## cubic KBaSb (F-43m, no. 216), temperature: 900, bands: hse06, doping: 19
Boltzmann transport at a constant relaxation time (r²SCAN's bands fitted to HSE06's, without spin-orbit coupling) results
thermoelectric power from the band structure alone for 10¹⁹ electrons/cm³ at 900 K: -478 μV K⁻¹
conductivity mass of electrons (n = 10¹⁹ cm⁻³, T = 900 K): 0.67 m0
n-type complexity factor Nv*K* at 900 K and n = 10¹⁹ cm⁻³: 2.9
n-type PF_max (900 K, τ = 10 fs): 73.7 μW/(cm K²)
maximum n-type power factor along the best axis at 900 K (τ = 10 fs): 73.7 μW/(cm K²)
n-type power factor anisotropy at 900 K (best-axis peak over worst-axis value at the same doping): 1.0

## cubic Cu₆TaNbTe₈ (F-43m, no. 216), temperature: 900, bands: hse06, doping: 19
Boltzmann transport at a constant relaxation time (r²SCAN's bands fitted to HSE06's, with spin-orbit coupling) results
thermoelectric power from the band structure alone for 10¹⁹ electrons/cm³ at 900 K: -520 μV K⁻¹
conductivity mass of electrons (n = 10¹⁹ cm⁻³, T = 900 K): 1.80 m0
n-type complexity factor Nv*K* at 900 K and n = 10¹⁹ cm⁻³: 1.1
n-type PF_max (900 K, τ = 10 fs): 23.7 μW/(cm K²)
maximum n-type power factor along the best axis at 900 K (τ = 10 fs): 23.7 μW/(cm K²)
n-type power factor anisotropy at 900 K (best-axis peak over worst-axis value at the same doping): 1.0

## tetragonal CdZnAs₄ (P4₁, no. 76), temperature: 900, bands: hse06, doping: 19
Boltzmann transport at a constant relaxation time (r²SCAN's bands fitted to HSE06's, with spin-orbit coupling) results
thermoelectric power from the band structure alone for 10¹⁹ electrons/cm³ at 900 K: -470 μV K⁻¹
conductivity mass of electrons (n = 10¹⁹ cm⁻³, T = 900 K): 0.61 m0
n-type complexity factor Nv*K* at 900 K and n = 10¹⁹ cm⁻³: 3.1
n-type PF_max (900 K, τ = 10 fs): 48.2 μW/(cm K²)
maximum n-type power factor along the best axis at 900 K (τ = 10 fs): 64.1 μW/(cm K²)
n-type power factor anisotropy at 900 K (best-axis peak over worst-axis value at the same doping): 3.8

## Cu2ZnTiTe4 (P31), temperature: 900, doping: 19
a constant relaxation time in r²SCAN with spin-orbit coupling results
thermoelectric power from the band structure alone for 10¹⁹ electrons/cm³ at 900 K: -554 μV K⁻¹
Seebeck coefficient at 900 K and a hole concentration of 10¹⁹ cm⁻³ in the constant relaxation time approximation: 526 μV K⁻¹